Task: estimate the r²SCAN+rVV10 result for SrGdAgSe₂S in Cmcm, No. 63.
Answer: EFG tensor eigenvalue V_zz for Gd 4.46 ×10²¹ V/m², EFG asymmetry (Gd) 0.31, absolute value of eQV_zz/h at the gadolinium nucleus 137 MHz, position of the highest-frequency peak in the gadolinium NQR spectrum 69.6 MHz, EFG tensor eigenvalue V_zz for Se 10.7 ×10²¹ V/m² and EFG asymmetry (Se) 0.03

Q: What does r²SCAN+U give for YbMnF₇ in P2₁, No. 4?
A: The EFG tensor eigenvalue V_zz for Mn is -1.83 ×10²¹ V/m², the EFG asymmetry (Mn) is 0.56, the absolute value of eQV_zz/h at the manganese nucleus is 14.6 MHz and the position of the highest-frequency peak in the manganese NQR spectrum is 4.15 MHz.

Task: estimate the DFT (r2SCAN) result for RuRh₂Ga₄ in I4/mmm, No. 139.
Answer: EFG tensor eigenvalue V_zz for Ru -2.88 ×10²¹ V/m², EFG asymmetry (Ru) 0.00, absolute value of eQV_zz/h at the ruthenium nucleus 32.1 MHz, position of the highest-frequency peak in the ruthenium NQR spectrum 9.62 MHz, EFG tensor eigenvalue V_zz for Rh -3.89 ×10²¹ V/m² and EFG asymmetry (Rh) 0.36

Task: estimate the DFT (r2SCAN) result for Ba₃Ag in Cmcm, No. 63.
Answer: EFG tensor eigenvalue V_zz for Ag 5.97 ×10²¹ V/m² and EFG asymmetry (Ag) 0.73

Q: What does DFT (r2SCAN) give for Nb₃RuPt₂ in Pmma, No. 51?
A: The EFG tensor eigenvalue V_zz for Ru is -6.50 ×10²¹ V/m², the EFG asymmetry (Ru) is 0.25, the absolute value of eQV_zz/h at the ruthenium nucleus is 72.3 MHz and the position of the highest-frequency peak in the ruthenium NQR spectrum is 21.4 MHz.

Q: What does DFT (r2SCAN) give for HfZrP in Pnma?
A: The EFG tensor eigenvalue V_zz for Hf is 1.55 ×10²¹ V/m², the EFG asymmetry (Hf) is 0.47, the absolute value of eQV_zz/h at the hafnium nucleus is 126 MHz, the position of the highest-frequency peak in the hafnium NQR spectrum is 26.4 MHz, the EFG tensor eigenvalue V_zz for Zr is 1.46 ×10²¹ V/m² and the EFG asymmetry (Zr) is 0.85.

Q: What does r²SCAN+rVV10 give for Y₂N in R-3m, No. 166?
A: The EFG tensor eigenvalue V_zz for Y is -0.42 ×10²¹ V/m², the EFG asymmetry (Y) is 0.00, the EFG tensor eigenvalue V_zz for N is 0.40 ×10²¹ V/m², the EFG asymmetry (N) is 0.00, the absolute value of eQV_zz/h at the nitrogen nucleus is 0.199 MHz and the position of the highest-frequency peak in the nitrogen NQR spectrum is 0.150 MHz.

Q: What does DFT (r2SCAN) give for Ti₅VGa₃ in P6₃/mcm, No. 193?
A: The EFG tensor eigenvalue V_zz for V is -5.09 ×10²¹ V/m², the EFG asymmetry (V) is 0.00, the absolute value of eQV_zz/h at the vanadium nucleus is 6.40 MHz, the position of the highest-frequency peak in the vanadium NQR spectrum is 1.37 MHz, the EFG tensor eigenvalue V_zz for Ga is -1.88 ×10²¹ V/m² and the EFG asymmetry (Ga) is 0.62.